Simulation summary

With MGGAC, we obtain for ZrOsIrAl (F4̄3m) a hole effective mass (harmonic mean over directions) of 0.195 m_e.
Calculations on MgHg₃SeTe₃ (R3m) ((0001) biaxial strain, ε = +1.6%) with GGA-PBEsol (remark: without LO-TO splitting) yield a top zone-centre optical mode of 250 cm-1.
With r²SCAN, we obtain for Ga₃AlB₃N₇ (R3m) (under 8 GPa) (remark: without LO-TO splitting) a top zone-centre optical mode of 1243 cm-1.
Calculations on rock-salt silver monochloride (Fm3̄m) (uniaxial strain ε = -0.8% along [111]) with r²SCAN yield a strain energy of 0.069 meV per atom and a tension-positive uniaxial stress of -0.128 GPa.
Calculations on CuPt-ordered GaP₀.₅As₀.₅ (R3m) ((0001) biaxial strain, ε = +1%) with PBEsol on HSE06 bands with spin–orbit coupling yield an isotropically averaged electron mobility μe at 300 K of 1676 cm²/Vs, an average electron mobility μe parallel to the strain plane at 300 K of 2015 cm²/Vs, a one-third of the trace of the hole mobility tensor at 300 K of 318.5 cm²/Vs, a ⟨μh⟩ in the strained plane (300 K) of 354.2 cm²/Vs and a mobility of holes along the normal to the strained plane at T = 300 K of 246.9 cm²/Vs. In experiments on GaP0.5As0.5 (alloy, F-43m), the electron mobility is 250 cm²/(V s) (single crystal, film, 1.5e+17 carriers per cm³, 300 K, epitaxial, n-type, Se, Te or Sn doped).
With GGA-PBEsol, we obtain for ordered MgSb₁.₂₅As₀.₇₅ (P1) a longitudinal sound speed in the polycrystalline material of 3.632 km/s, a transverse sound velocity vt of the polycrystalline aggregate of 1.771 km/s and a Debye temperature from elastic wave velocities of 186.9 K.
Calculations on InGa2PBi2 (P3m1) with PBEsol+D3(BJ) (remark: doubtful: it includes the strain energy of another functional's geometry) yield a formation energy from the elements of 0.12 eV atom⁻¹.
With PBEsol+SOC, we obtain for V4S3O3 (C2) a near-Fermi-level density of states (DOS, window half-width ≈ 0.2 eV) of 0.734 states/eV per atom, a largest on-site spin moment of 1.859 μB and a maximum absolute m_orb over all atomic sites of 0.040 μB.
Calculations on AlSiS₃ (P3̄1m) with SevenNet-0 (machine-learned potential) yield a volume per atom of 20.1 Å³ per atom.
With LDA, we obtain for Si₂Te (Cmcm) a wavenumber of the lowest-lying optical phonon at the Brillouin zone centre (negative if imaginary) of 37.88 cm-1.
With OFR2, we obtain for Y4Hg3Zn (P4/mmm) (at 8 GPa) a volume per atom of 22.0 Å³ per atom.
With GGA-PBEsol, we obtain for Ca4NPSe (Cmcm) an electron effective mass of 0.36 m_e.